Within DFT-r2SCAN, a (001)-oriented surface of Co4InS8 in No. 216 (thickness t = 4.8 Å) is found to have a DOS within ~0.2 eV of EF of 0.286 states/eV per atom, an electron spin polarization in an energy window around EF of -47.06 % and a largest on-site spin moment of 0.747 μB.
Within DFT-HSE06, a (001)-oriented surface of Ag3Al in No. 15 (thickness t = 9.4 Å) (remark: doubtful) is found to have a DOS within ~0.2 eV of EF of 0.260 states/eV per atom.
Within DFT-PBEsol, a (10-10)-oriented surface of Ti2FeAl3 in No. 194 (thickness t = 8.7 Å) is found to have a DOS within ~0.2 eV of EF of 1.091 states/eV per atom, an electron spin polarization in an energy window around EF of 3.34 % and a largest on-site spin moment of 0.421 μB.
A (0001)-oriented surface of VPt3 in No. 194 (thickness t = 8.9 Å) was studied in DFT-r2SCAN, where its DOS within ~0.2 eV of EF equals 0.835 states/eV per atom, its electron spin polarization in an energy window around EF equals 46.35 % and its largest on-site spin moment equals 1.750 μB.